Computed values

| formula | space group | case | theory | remark | result |
|---|---|---|---|---|---|
| amorphous InGaZnO4 of low density (5.24 g/cm³) | - | O atom (bonded to 1 In, 2 Ga and 1 Zn; 3.27 Å from the defect) at interstitial H (charge -1; as H on metal; nearest metals Ga at 1.5 Å, Zn at 2.7 Å, Ga at 2.8 Å, Ga at 3.0 Å and In at 3.0 Å) | HSE06 on r²SCAN geometries | such values missed their lab check; a learned potential made the glass; usually not the lowest form at this charge | C_Q (e²qQ/h) of ¹⁷O 4.87 MHz |
| amorphous indium gallium zinc oxide with an atomic ratio of In:Ga:Zn = 1:3:2 | - | O atom (bonded to 2 Ga and 1 Zn; 2.88 Å from the defect) at interstitial H (charge -1; as H on metal; nearest metals Zn at 1.6 Å, In at 2.1 Å, Ga at 2.4 Å, Ga at 3.1 Å and Ga at 3.2 Å) | HSE06 on r²SCAN geometries | such values missed their lab check; a learned potential made the glass; usually not the lowest form at this charge; includes a lasting rearrangement of the glass | C_Q (e²qQ/h) of ¹⁷O 5.43 MHz |
| hydroxylated α-Al2O3(0001), with 15.3 bridging OH per nm², after adsorbing 4.4 HF per nm² | - | 1.37 nm² cell | r²SCAN+rVV10 | a rebuilt layer, which a real surface needn't reach; from a provisional projection | mean F-Al ICOHP for added F bonded to 2 Al -4.91 eV; mean fluorine–aluminum bond order (ICOBI) for added fluorine bound to 2 Al 0.34 |
| Si(111) with one H bonded to every outermost Si atom | - | etch step (*Si)SiI3 + I(g) → *Si• + SiI4(g) (I• breaking the last Si-Si back bond), 1.15 nm² cell | HSE06-D3(BJ)//r²SCAN+rVV10 | not checked against measurements; its electronic state is in doubt | product desorption energy 0.79 eV |
| antiferrodistortive strontium titanium trioxide | - | point defect Hf_Ti, charge 0, atom: Sr with 12 O at 2.63 to 2.95 Å, 3.4 Å from the defect | HSE06 ΔSCF on r²SCAN geometries | such values missed their lab check, which had only other elements | Sr 3d core-level shift relative to the perfect crystal 0.05 eV |
| diamond (carbon) | - | point defect Ru_C, neutral, 1e20 defects/cm³ | PBEsol (partly with r²SCAN force constants) + T-matrix and Boltzmann transport | the same calculation in r2SCAN missed its lab check; from a small supercell, whose images affect the defect strongly | mean defect-induced phonon scattering rate at 4 THz 7.7 ns⁻¹; mean defect-induced phonon scattering rate at 6 THz 1000 ns⁻¹; mean defect-induced phonon scattering rate at 8 THz 95 ns⁻¹; mean defect-induced phonon scattering rate at 12 THz 48 ns⁻¹; mean defect-induced phonon scattering rate at 16 THz 110 ns⁻¹; mean defect-induced phonon scattering rate at 24 THz 100 ns⁻¹ |
| wurtzite GaN containing 41.7 at.% scandium relative to total cations | - | (0001) film at -3% biaxial strain, one quasi-random Ga28Sc20N48 cell | r²SCAN+rVV10 | - | cell volume normalized per cation site 24.26 Å³; lattice constant ratio (c/a) 1.658; mean internal coordinate u 0.3754; mean biaxial stress (tension positive) -8.7 GPa |
| the reaction CH2* + O* → CH* + OH* on Ru(0001) | - | - | harmonic transition-state theory on optB88-vdW//rev-vdW-DF2 | the same calculation in rev-vdW-DF2 missed its lab check on barriers | log10 of the site-normalized forward rate constant in s⁻¹ at unit coverages, 200 °C 0.0; log10 of the site-normalized forward rate constant in s⁻¹ at unit coverages, 300 °C 2.3; log10 of the site-normalized forward rate constant in s⁻¹ at unit coverages, 400 °C 4.0; log₁₀(k_−1/s⁻¹), reverse step, per site with θ = 1 for each reacting adsorbate, T = 300 °C 3.3 |
| α-cristobalite SiO2(101) with 4.9 single silanols per nm² | - | etch step (*CH2)2(*O)SiF + HF(g) → (*CH2)2SiF2 + *OH (HF breaking the Si-O back bond; CH2 in place of two of the site's O neighbours), 1.63 nm² cell | r²SCAN+rVV10 | - | Si-F distance at the transition state (a bond that the reaction forms) 2.08 Å; O-H distance at the transition state (a bond that the reaction forms) 1.06 Å; scissile F–H bond length in the transition structure 1.37 Å; scissile Si–O bond length in the transition structure 1.80 Å; lower bound on the magnitude of the TS imaginary frequency 308 cm^-1 |
| an isolated pair of neutral Ca and Mn atoms | - | lowest electronic state found, relative to the separate atoms | scalar-relativistic Hartree-Fock | not checked against measurements | V(r = 0.5 Å) 969.9 eV; V(r = 0.6 Å) 542.1 eV; V(r = 0.7 Å) 298.4 eV; V(r = 0.8 Å) 177.6 eV; V(r = 0.9 Å) 114.1 eV; V(r = 1 Å) 75.66 eV |
| monoclinic HfO2 | P21/c | interstitial H, net spin 1 μB at charge 0 and 0 μB at charge -1 | hybrid DFT (HSE06) | one charge is never the lowest (negative U); such barriers missed their lab check, and real ones can be far lower | classical electron-capture energy barrier from the crossing of the configuration-coordinate curves, initial charge 0 0.20 eV; Marcus barrier height for electron trapping at the defect with charge 0 0.20 eV |
| amorphous indium gallium zinc oxide with an atomic ratio of In:Ga:Zn = 2:2:1 | - | Ga atom (bonded to 4 O; 2.80 Å from the defect) at interstitial H (charge -1; as a hydroxyl; nearest metals Zn at 2.5 Å, Ga at 2.5 Å, In at 2.7 Å, Ga at 2.8 Å and Ga at 2.8 Å) | LAK on r²SCAN geometries | such values missed their lab check; a learned potential made the glass; metals trap two of the electrons, and in HSE06 such forms are almost never as stable as charge +1 | C_Q (e²qQ/h) of ⁷¹Ga -18.6 MHz |
| Pca2₁ ZrO2 with 3.12% Mg on cation sites, compensated by vacancies on 1.56% of O sites | - | clamped to the polar phase's (111) plane at -2% biaxial strain, in its own lowest orientation, one quasi-random Zr31MgO63 cell | r²SCAN+rVV10 | - | cell volume normalized per cation site 33.17 Å³; mean biaxial stress (tension positive) -7.5 GPa |
| polar orthorhombic (Pca21) Hf0.5Zr0.5O2 with Gd on 6.25% of the cation sites and compensating vacancies on 1.56% of the O sites | - | clamped to the polar phase's (111) plane at +3% biaxial strain, in its own lowest orientation, one quasi-random Hf15Zr15Gd2O63 cell | HSE06 on r²SCAN+rVV10 geometries | not checked against measurements; 4f levels left out | theoretical E_g (counting any defect levels) 4.95 eV |
| Si (Fd-3m) with As on 0.781% of the Si sites (3.9×10²⁰ cm⁻³) | - | periodic array of neutral dopants, at the undoped r2SCAN lattice | DFT (r2SCAN) | not checked against measurements | theoretical shift in band-gap energy when only the dopants' lattice strain is included 0.000 eV |
| Al-doped rutile TiO2 with 2 Al replacing Ti and 1 O vacancy per 8 formula units | - | lowest arrangement found, (001) film clamped to the lattice of RuO2, space group Cm | DFT-LDA | not checked against measurements | theoretical E_g 2.18 eV |
| substitutional silicon at the Hf site in the 180° polarization domain wall lying on (010) in Pca2_1 Hf0.5Zr0.5O2 | - | with the tetragonal pattern kept and the polar layers in register, cations ordered in planes that alternate along c, at +1% biaxial strain across the polar axis, charge 0, defect at (0, 0, 0) of the non-polar parent's cell, one defect per 53 Å² of wall | PBEsol on r²SCAN+rVV10 geometries | not checked against measurements; the defect partly reverses its neighbours; the wall slides freely from some places | binding energy of the defect to the domain wall, positive for attraction 0.790 eV |
| polar orthorhombic (space group No. 29) ZrO2 with La on 6.25% of cation sites, compensating V_O on 1.56% and uncompensated V_O on 3.12% of O sites | - | stress-free, one quasi-random Zr30La2O61 cell | r²SCAN+rVV10 | not checked against measurements; the gap is narrow, which makes responses unsure | bulk modulus (Voigt–Reuss–Hill average) 193 GPa; Hill shear modulus, G_H 95 GPa |
| clean Co(0001) surface | - | tetrakis(dimethylamido)hafnium adsorbed on a full inhibitor layer of 3-hexyne (bound by hexyne → C6H9* + ½ H2; 3.4 per nm²), less one molecule per cell,, 1.47 nm² cell | r²SCAN+rVV10 | - | shortest hydrogen–cobalt distance, from the molecule to the surface 2.64 Å; vertical position of the precursor's Hf atom relative to the topmost non-hydrogen atom of the unperturbed layer, positive above 2.2 Å; net molecular charge in the adsorbed state (Bader partitioning) -0.01 e |
| electron-attachment-induced fragmentation of vapor-phase Si2H4 into Si2H3⁻ and neutral H | - | parent molecule: disilene | ωB97M-V//ωB97X-D3(BJ) | not checked against measurements | thermodynamic threshold (T = 0 K) 1.19 eV |
| fluorinated wurtzite ZnO(10-10), with 11.9 F per nm² | - | O atom (in ClMoO2; bonded to Mo) of reacted MoO2Cl2 (split into ClMoO2 (on F, O and Zn) and Cl (on Zn)), coverage 0.75 per nm² | r²SCAN+rVV10 | the surface is metastable, as it has a lower form; other products may be lower | O-Mo bond distance 1.67 Å; vertical position with respect to the top non-H surface atom prior to adsorption 1.2 Å |
| the reaction CH3NHCCH2* → CH2CNHCH2* + H* on Ni(111) | - | - | harmonic transition-state theory on r²SCAN+rVV10//rev-vdW-DF2 | the same calculation in rev-vdW-DF2 missed its lab check on barriers | log₁₀ of the forward rate constant k_f (s⁻¹) at 200 °C 5.3; log₁₀ of the forward rate constant k_f (s⁻¹) at 300 °C 6.6; log₁₀ of the forward rate constant k_f (s⁻¹) at 400 °C 7.5; log₁₀(k_−1/s⁻¹), reverse step, per site with θ = 1 for each reacting adsorbate, T = 300 °C 6.3 |
| bare TiN(100) | - | reaction RuO4 → RuO3* + O* at a full inhibitor layer of benzenethiol (bound by PhSH → C6H5S* + ½ H2; 2.8 per nm²), less one molecule per cell,, 1.78 nm² cell, gas at 10 Pa | transition-state theory on optB88-vdW//r²SCAN+rVV10 | not checked against measurements; from a constrained structure, not a true saddle; the inhibitors move aside, over an unknown barrier; with estimated vibrations | log10 of the reactive sticking probability at 250 °C 0.0 |
| Pca2₁ HfO2 with 3.12% Ca on cation sites, compensated by vacancies on 1.56% of O sites | - | (111) film at +2% biaxial strain, one quasi-random Hf31CaO63 cell | HSE06 on r²SCAN+rVV10 geometries | not checked against measurements | theoretical E_g (counting any defect levels) 5.22 eV |
| gaseous CuCp(NMe3) | - | name: (cyclopentadienyl)(trimethylamine)copper | ωB97M-V//ωB97X-D3(BJ) | - | cation relaxation energy (E_relaxed − E_neutral geometry) -0.08 eV |
| Cu | Fm-3m | under a constant hydrostatic tension of 2 GPa, in tension along [111], other stresses relaxed, stress and strain counted from the hydrostatic state | DFT (r2SCAN) | past the first instability in r2SCAN | enthalpy change ΔH at a tensile strain of 22.5% 238.7 meV atom⁻¹; enthalpy change ΔH at a tensile strain of 25% 276.1 meV atom⁻¹; enthalpy change ΔH at a tensile strain of 27.5% 312.4 meV atom⁻¹ |
| an adatom of Se on free-standing monolayer InSe | - | - | dielectric-dependent range-separated hybrid r²SCAN | the same atoms are lower as another defect; a charge is only barely stable; such values missed their lab check | transition level ε(-/0) measured from the VBM 3.15 eV; transition level ε(-/0) measured down from the CBM 0.03 eV; Fermi-level position of the 0/-1 charge-state transition, with the vacuum level as zero -3.80 eV |
| amorphous indium gallium zinc oxide with an atomic ratio of In:Ga:Zn = 2:1:1 | - | Zn atom (neighbours O at 1.94, 2.02 and 2.02 Å; nearest metal Zn at 2.88 Å; 1.87 Å from the defect) with the most spin in its sphere at an O vacancy (charge +1; the missing O was bonded to 2 In and 2 Zn; nearest metals Zn at 1.9 Å, Zn at 2.0 Å, In at 2.4 Å, In at 2.5 Å and Ga at 3.3 Å) | HSE06 on r²SCAN geometries | a learned potential made the glass; it may ionize in a larger cell; this form is never the stable one in HSE06 | integrated s spin density within the atom's PAW sphere 0.082 electrons; on-site p spin magnetisation within the PAW radius 0.043 electrons; spin-up minus spin-down d occupation in the atom's PAW sphere -0.001 electrons |
| hydroxylated m-ZrO2(-111) at a bridging OH coverage of 4.5 nm⁻² | - | Cl atom (bonded to Zr of the surface; accepting an H bond from O) of reacted SiHCl3 (split into Cl2HSi (on O and Zr) and Cl (on Zr)), coverage 0.75 per nm² | r²SCAN ΔSCF on r²SCAN+rVV10 geometries | its lab check passed, but had no case like this; other products may be lower | Cl 2p3/2 BE (vs. E_vac of the adsorbate-free surface, one-point calibration to experiment) 203.09 eV |
| the reaction CH3O* → HCHO* + H* on W(110) | - | - | RPBE//rev-vdW-DF2 | not checked against measurements | ΔE_r (each adsorbed species calculated separately) -0.30 eV |
| a-InGaO (In:Ga = 1:2) | - | O atom (bonded to 3 Ga; 3.42 Å from the defect) at interstitial H (charge -1; as H on metal; nearest metals Ga at 1.5 Å, Ga at 2.1 Å, In at 2.8 Å, Ga at 2.8 Å and In at 2.9 Å) | DFT (r2SCAN) | such values missed their lab check; a learned potential made the glass; usually not the lowest form at this charge | C_Q (e²qQ/h) of ¹⁷O 4.22 MHz; electric field gradient asymmetry parameter 0.24 |
| gaseous methoxo(methyl)bis(methylcyclopentadienyl)hafnium (Hf(MeCp)2Me(OMe)) | - | C atom (bonded to H, 2 C and Hf; C-C 1.42 Å, C-Hf 2.50 Å; one of 4 alike), isolated molecule | r²SCAN ΔSCF on r²SCAN+rVV10 geometries | its lab check passed, but lacked some of these elements | C 1s photoelectron peak position on a vacuum-referenced binding-energy scale calibrated with one experimental line 289.75 eV; C 1s chemical shift referenced to the carbon atom bonded to 4 H in the free CH4 molecule -1.09 eV; C 1s CLS in the initial-state approximation, relative to C bonded to 4 H in an isolated CH4 molecule 0.64 eV; core-hole screening part of the C 1s CLS relative to C coordinated to 4 H in an isolated CH4 molecule -1.73 eV |